Calculated properties

When cobalt gallium germanide (Co2GaGe) (Fm-3m) (+2.25% [111] uniaxial strain, lateral dimensions fixed) is calculated with PBEsol+DMFT, the largest persistent d-electron local moment in the paramagnet is 0.352 μ_B, the largest instantaneous d-shell magnetic moment is 1.380 μ_B and the ratio of the quasiparticle effective mass to the band mass is 1.680.
When titanium molybdenum nitride (Ti2MoN3) (Immm) is calculated with LDA, the V/N is 9.3 A^3/atom.
We ran WC on ordered In0.5Al0.5N (P3m1) (remark: doubtful: it includes the strain energy of another functional's geometry) and found that its E_f is -0.62 eV per atom.
We ran LDA on Re3Se4Te2 (P3m1) (at p = 3 GPa) and found that its DOS within ~0.2 eV of E_F is 0.900 states/eV per atom.